| Formula | Case | Functional | Remark | ⟨ε_∞⟩ |
|---|---|---|---|---|
| P21/c monoclinic ZrO₂ with 6.25% La and 3.12% Ce cation-site substitution and 1.56% compensating O-site vacancies | cell and ions relaxed to zero stress, single Zr₂₉La₂CeO₆₃ SQS cell | DFT (LDA) | not checked against measurements | 5.37 |
| polar orthorhombic (Pca2_1) HfO₂, V on 12.5% of cation sites, compensating cation vacancies on 3.12% of cation sites | cell and ions relaxed to zero stress, single Hf₂₇V₄O₆₄ SQS cell | hybrid DFT (HSE06) | not checked against measurements | 4.54 |